First-principles data

Within r2SCAN+rVV10, monoclinic HZO(102)/fcc gold(111) (remark: this method missed its lab check) is found to have an out-of-plane optical permittivity ε∞,⊥ of the film of 4.87.
Within r2SCAN+rVV10 with HSE06 band edges, monoclinic hafnium triselenide (001) with a hexagonal tantalum disilicide (10-10) overlayer (remark: this method failed a lab check: a barrier's change between two metals on one substrate) is found to have an electron barrier height of 0.22 eV and a hole barrier height of 0.61 eV.
Within r2SCAN+rVV10, C15 ScNi₂(111)/rhombohedral sodium nitrate (0001) is found to have a shortest interfacial contact distance of 1.81 Å and an interface dipole barrier of -0.11 eV.
a PtZn/zinc selenide (110) Schottky junction was studied in r2SCAN with HSE06 band edges (remark: this method failed its lab check), where its electron barrier height equals 1.23 eV and its hole barrier height equals 1.06 eV.
Within r2SCAN+rVV10 with HSE06 band edges, Cmcm ZrSi(010) on I4/mmm Li2CN2(101) (remark: this method failed a lab check: a barrier's change between two metals on one substrate) is found to have an electron barrier height of 3.18 eV and a hole barrier height of 1.74 eV.
NaTl-type LiGa(100)/cubic Ca₃SnO(100) was studied in r2SCAN+rVV10 (remark: this method failed a lab check: work of separation), where its ideal work of separation (W_sep) equals 1.01 J/m2.
Within r2SCAN meta-GGA, Sb in place of Si at the interface of TiSi(111) on Si(001) (1.12×10¹⁴ per cm²) (remark: an idealized interface; this method failed its lab check) is found to have a Schottky barrier height for electrons of 0.27 eV and a hole barrier height of 0.51 eV.
Ni(111) on KMgF3(110) (cubic perovskite structure) was studied in r2SCAN+rVV10 (remark: this method failed a lab check: a work of adhesion's change between two substrates), where its separation work equals 0.63 J/m2, its work of adhesion (capped at twice the metal surface energy) equals 0.63 J/m2 and its θc equals 138 deg.
rhombohedral calcium cyanamide (01-12)/indium monoselenide (0001) (P6₃/mmc) was studied in r2SCAN+rVV10, where its ideal work of separation (W_sep) equals 0.32 J/m2, its shortest interfacial contact distance equals 3.22 Å and its interface dipole barrier equals -0.14 eV.
Within r2SCAN+rVV10 with HSE06 band edges, orthorhombic germanium monosulfide (001) with a cubic trimolybdenum silicide (100) overlayer (remark: this method failed a lab check: a barrier's change between two metals on one substrate) is found to have an electron barrier height of 1.34 eV and a hole barrier height of 0.35 eV.
the interface between iron(110) and disilicon dinitride oxide (110) was studied in r2SCAN+rVV10, where its interfacial separation equals 1.70 Å.
Within r2SCAN+rVV10, the interface between copper(001) and yttrium fluoride (001) is found to have an interfacial separation of 2.05 Å.
Within r2SCAN meta-GGA, a cadmium/InGaP₂(110) Schottky junction is found to have an interface energy E_int of 0.55 J/m2.
Within r2SCAN meta-GGA, a tantalum carbide/c-BN(001) Schottky junction is found to have an interface energy E_int of 3.64 J/m2.
Within r2SCAN+rVV10 with HSE06 band edges, hexagonal Ba₄Ta₂O₉(0001) with a cubic titanium carbide (100) overlayer (remark: this method failed a lab check: a barrier's change between two metals on one substrate) is found to have an electron barrier height of 4.76 eV and a hole barrier height of 0.84 eV.
Within r2SCAN with HSE06 band edges, a tungsten diboride/AlGaN₂(0001) Schottky junction (remark: this method failed its lab check) is found to have an electron barrier height of 2.21 eV and a hole barrier height of 1.97 eV.